Simulation summary

When Ag4Au4Sn in I4/mmm is calculated with r²SCAN, the absorption cross section per unit volume of a small sphere in water from 400 to 700 nm is 26 μm²/μm³ and the absorption cross section per unit volume of a small sphere in water from 700 to 1350 nm is 2.1 μm²/μm³.
We ran r²SCAN on CaLaRh2Al in Imm2 and found that its absorption cross section per unit volume of a small sphere in water from 400 to 700 nm is 16 μm²/μm³ and its absorption cross section per unit volume of a small sphere in water from 700 to 1350 nm is 5.9 μm²/μm³.
When CoNi₂Ti in P4/mmm, No. 123 is calculated with r²SCAN, the absorption cross section per unit volume of a small sphere in water from 400 to 700 nm is 7.2 μm²/μm³ and the absorption cross section per unit volume of a small sphere in water from 700 to 1350 nm is 1.7 μm²/μm³.
We ran r²SCAN on Al₃Ta in I4/mmm, No. 139 and found that its absorption cross section per unit volume of a small sphere in water from 400 to 700 nm is 11 μm²/μm³ and its absorption cross section per unit volume of a small sphere in water from 700 to 1350 nm is 4.5 μm²/μm³.
We ran r²SCAN on Ir2GaAl in Fm-3m and found that its absorption cross section per unit volume of a small sphere in water from 400 to 700 nm is 14 μm²/μm³ and its absorption cross section per unit volume of a small sphere in water from 700 to 1350 nm is 6.2 μm²/μm³.
When BaCu₂Mg in P6₃/mmc, No. 194 is calculated with r²SCAN, the absorption cross section per unit volume of a small sphere in water from 400 to 700 nm is 34 μm²/μm³ and the absorption cross section per unit volume of a small sphere in water from 700 to 1350 nm is 6.6 μm²/μm³.
We ran r²SCAN on Pt₃Si₂Sr in P6₃/mmc, No. 194 and found that its absorption cross section per unit volume of a small sphere in water from 400 to 700 nm is 24 μm²/μm³ and its absorption cross section per unit volume of a small sphere in water from 700 to 1350 nm is 3.0 μm²/μm³.
When NbRu₆Ti₅ in Immm, No. 71 is calculated with r²SCAN, the absorption cross section per unit volume of a small sphere in water from 400 to 700 nm is 6.3 μm²/μm³ and the absorption cross section per unit volume of a small sphere in water from 700 to 1350 nm is 3.4 μm²/μm³.